- NdAlSi (#109): r²SCAN (remark: 4f levels left out) computed band gap 0.00 eV